According to optB88-vdW//rev-vdW-DF2, H2* → 2 H* on EtCp-precovered Mo(110) (2.3 EtCp/nm²) (1.75 nm² cell) (remark: the same calculation in rev-vdW-DF2 missed its lab check on clean surfaces' barriers; an adsorbed state may be short-lived; it may split as it lands; the saddle has no imaginary mode on a rigid slab; the saddle is mainly another motion than the bond's breaking) has a forward activation barrier from the adsorbed reactant of 0.01 eV.

At the r2SCAN+rVV10//rev-vdW-DF2 level, the surface reaction CH2C(O)CHC(CH)O_ads → CHC(O)CHC(CH)O_ads + H_ads on single-crystal Ir(100) (remark: the same calculation in rev-vdW-DF2 missed its lab check) shows a forward activation barrier from the adsorbed reactant of 0.59 eV.

According to r2SCAN+rVV10//rev-vdW-DF2, the reaction Rh(CH2CHCHCH2)(Cp)* → Rh(cyclo[CCHCHCHCH])(CH2CHCHCH2)* + H* on Rh(111) precovered with 12.7 H per nm² (1.57 nm² cell) (remark: the same calculation in rev-vdW-DF2 missed its lab check on clean surfaces' barriers; an adsorbate's ring lies on the surface, and has nearly left its metal; an adsorbed state may be short-lived; the barrier may be too high, as the path starts above the reactants' lowest state; the slab's lower magnetic state isn't used) has a forward activation barrier from the adsorbed reactant of 1.59 eV.

According to rev-vdW-DF2, the surface reaction BH2OC(CH3)(CHC(CH3)(O))_ads → acac_ads + BH2_ads on Ru(10-15) (acac: acetylacetonate) (remark: this method missed its lab check; a lower, chelated state may have been missed) has a forward activation barrier from the adsorbed reactant of 0.72 eV.

According to optB88-vdW//rev-vdW-DF2, the reaction AlH(CH3)* → Al(CH3)* + H* on Al/Ru-terminated RuAl(110) (remark: the same calculation in rev-vdW-DF2 missed its lab check; the top lies below the separated reactants or products) has a forward activation barrier from the adsorbed reactant of 0.07 eV.